Calculated properties

formula	symmetry	system	functional	remark	result
the gas-phase ligand exchange Ir(cod)Cp + Al(CH3)3 → Ir(CH3)(cod) + Al(CH3)2Cp	-	cod: 1,5-cyclooctadiene	ωB97X-D3(BJ)	-	length of the newly formed Al–C bond in the second product 2.26 Å; BO_Mayer(Al–C) of the new bond in product 2 1.88; Hirshfeld atomic charge of Al in the second reaction product 0.50 e
diffusion of the pair of substitutional Zr and a vacancy on Si sites along the (112)[1-10] symmetric tilt grain boundary in C11b WSi2	-	-	RPBE	not checked against measurements	migration barrier along [1-10] 4.01 eV; migration barrier along [11-1] 4.74 eV; migration barrier along the easiest direction, referenced to bulk 2.36 eV; migration barrier in the easiest direction minus the bulk's, plus the segregation energy -0.50 eV
amorphous InGaZnO_x (In/Ga/Zn molar ratio 4/1/1)	-	O atom (bonded to 3 In and 1 Zn at 2.06 to 2.29 Å), quenched structure 7, no defects	r2SCAN with semicore states	such values missed their lab check; a learned potential made the glass; the sign means little, as η is near 1	¹⁷O C_Q -2.57 MHz
bare TiN(100)	-	N atom (bonded to 2 C and Ta; N-C 1.44 Å, N-Ta 2.06 Å) of intact adsorbed Ta(NMe2)5, coverage 0.86 per nm²	PBEsol ΔSCF on r2SCAN+rVV10 geometries	not checked against measurements; the hole is probably overscreened in this small cell; a charge-transfer final state, so the main line may lie higher	core-level N 1s binding-energy shift (relative to N bonded to 2 C and Ta in gaseous Ta(NMe2)5, a mean over 5 such atoms, after adding the adsorbate-free surface's work function) -1.66 eV
amorphous oxide of Ga and Zn in the atomic ratio 2:1	-	Ga atom (neighbours O at 1.88, 1.89, 1.90, 1.99 and 2.12 Å; nearest metal Ga at 2.88 Å; 6.07 Å from the defect) at an O vacancy holding one H (charge 0; as H on metal; the missing O was bonded to 2 Ga and 2 Zn; nearest metals Zn at 1.9 Å, Ga at 2.0 Å, Zn at 2.4 Å, Ga at 2.4 Å and Zn at 3.4 Å)	r²SCAN	not checked against measurements; a learned potential made the glass; it may ionize in a larger cell; this method's Ga and In couplings were 30 to 70% too small in two measured radicals; the isotropic part lacks core polarization; this form is never the stable one in HSE06	⁶⁹Ga isotropic HFC constant 151 MHz; smallest-magnitude principal value of the ⁶⁹Ga hyperfine tensor 148 MHz; ⁶⁹Ga hyperfine coupling A$_{yy}$ (intermediate-magnitude principal value) 148 MHz; largest-magnitude principal component of the gallium-69 hyperfine interaction 157 MHz
a Ge dangling bond (backed by two O and one Ge) with B in place of the Ge near the interface of GeO2 on Ge(001) (model 2)	-	1.2 Å into the amorphous GeO2 from interface 1	HISS	one site in one model; one charge is only metastable; a nearby site is lower; a lower state of another sort isn't counted; the same calculation in HSE06 missed its lab check	+2/+1 CTL with respect to the VBM of Ge -0.24 eV; +2/0 CTL with respect to the VBM of Ge -0.67 eV; +1/0 CTL with respect to the VBM of Ge -1.11 eV
bare a-Al$_{2}$O$_{3}$ surface	-	recoil ejection of O from the surface, single trajectory, topmost O bonded to 2 Al atoms of the slab and given 11.21 eV of kinetic energy along the outward normal, 1.11 nm² supercell, T = 0 K	r2SCAN molecular dynamics	a learned potential made the glass	potential energy change at 4.73 fs 1.40 eV; potential energy change at 10.04 fs 4.15 eV; potential energy change at 15.4 fs 6.14 eV; potential energy change at 23.35 fs 7.36 eV; potential energy change at 32.5 fs 8.02 eV; potential energy change at 44.69 fs 8.62 eV
low-quartz SiO$_{2}$(0001) with 9.7 geminal silanols per square nanometre, in which 6.3 OH per square nanometre have been exchanged for F	-	one impact of a neutral 25 eV Ar atom, at normal incidence, lateral offsets 0.42 Å from F at the top and 1.70 Å from H 0.1 Å down from the top, surface at 0 K, at F$_{max}$ on the projectile	PBEsol on r2SCAN geometries	not checked against measurements; one trajectory, not a mean	potential energy change ΔE$_{pot}$ from the resting slab and far-off projectile 8.97 eV
a single Mg adatom at a close-packed step of Ag(100)	-	-	r2SCAN+rVV10	this method missed its lab check on metal adatoms	E$_{ads}$ at the step foot (vs. free atom, negative = bound) -2.124 eV
planar-constrained hexagonal h-GaN with 25% of the cations replaced by Be and 25% by Hf	-	zero external stress, random alloy modelled by one Ga$_{24}$Be$_{12}$Hf$_{12}$N$_{48}$ SQS	r²SCAN	not checked against measurements	ΔE relative to wurtzite 223.9 meV per formula unit
adsorbed SiH$_{2}$Cl on the Si-terminated (111) surface of C54-phase TiSi$_{2}$ at a CH$_{3}$CH(CH$_{3}$)O precoverage of 4.4 nm⁻²	-	1.36 nm² of surface per periodic cell	rev-vdW-DF2	the surface itself rearranges; the layer rearranges into a higher form than its reference, and a lower one may exist; the layer has a lower arrangement that the search missed; the search may have missed a lower arrangement of the layer	net QTAIM charge on the adsorbate -0.94 e; work function change upon adsorption, ΔΦ 0.39 eV; highest adsorbate normal-mode frequency (harmonic approximation) 1526 cm-1
4H-SiC	P63mc	Al on Si's site next to Si on C's site, on the quasi-cubic site of C and the quasi-cubic site of Si, net spin 1 μB at charge 0 and 0 μB at charge -1	HISS	the pair isn't bound at some charges; this method missed its lab check	charge-state transition level (0/-) referenced to the VBM 1.72 eV; charge-state transition level (0/-) under the CBM 1.96 eV